one Nb adatom on free-standing monolayer h-BN with a four-atom hole (one N and its three neighbours) whose 6 rim atoms are replaced by O by HSE06+rVV10 on r2SCAN+rVV10 geometries (remark: not checked against measurements; the top is a crossing of two electronic states; assumes that the spin changes freely) => out-of-plane migration barrier through the layer from the landing site 0.35 eV